Calculated properties

* bare TiN(100) versus amorphous SiO2 with 4.1 OH per nm², initial uptake of tricarbonyl(trimethylenemethane)ruthenium after the inhibitor (dimethylamino)trimethylsilane (100 Pa; a full layer wherever it stays), under 10 Pa of precursor: transition-state theory on rev-vdW-DF2//r²SCAN+rVV10 (no better than guessing on published processes) (remark: this method missed its lab check on sticking probabilities; first steps on ideal surfaces, not a film's selectivity; one patch of a glass that a learned potential made; the limits are for a further step that takes 1 s or no time; the reference surface relaxed to a lower form; the slab has a lower form; this approach missed its lab check on selectivity; uptake on SiO2 is rough) lower limit of log10 of the uptake rate on TiN(100) over that on SiO2 (150 °C) 30.5, lower limit of log10 of the uptake rate on TiN(100) over that on SiO2 (250 °C) 22.4, upper limit of log10 of the uptake rate on TiN(100) over that on SiO2 (150 °C) 40.5, upper limit of log10 of the uptake rate on TiN(100) over that on SiO2 (250 °C) 33.8
* the transition state of the gas-phase reaction SiCl3(CH2CH2CH3) + SiF(OSiH3)3 → SiFCl2(CH2CH2CH3) + SiCl(OSiH3)3, singlet path; second reactant: a molecular model of a fluoride; surface modeled: silica: ωB97X-D3(BJ) Si-Cl distance (forming bond) 2.50 Å, Si-Cl Mayer bond order (forming bond) 0.49
* AlCl3 adsorbed on bare TiSi2(001), Strukturbericht type C54, associative (non-dissociative) adsorption at 0.64 nm⁻²: rev-vdW-DF2 (remark: not checked against measurements; the thin slab distorts; counts from the monomer, though the vapour can be largely dimers; the surface is metastable, as it has a lower form; at best metastable, as a reacted form is lower in r2SCAN+rVV10; a bond of the surface opens) adsorption energy (negative if bound) -2.84 eV
* Ga-Zn-O in the amorphous phase (Ga:Zn at. ratio 1:1), Zn atom (neighbours O at 1.93, 1.94, 1.95 and 2.05 Å; nearest metal Zn at 2.86 Å; 5.04 Å from the defect) at an O vacancy (charge +1; the missing O was bonded to 2 Ga and 1 Zn; nearest metals Ga at 1.8 Å, Zn at 2.1 Å, Ga at 2.6 Å, Zn at 3.2 Å and Ga at 3.5 Å): r2SCAN meta-GGA (remark: a learned potential made the glass; this form is never the stable one in HSE06) net s spin on the atom (in its PAW sphere) 0.003 electrons, net p spin on the atom (in its PAW sphere) 0.004 electrons, net d spin on the atom (in its PAW sphere) 0.004 electrons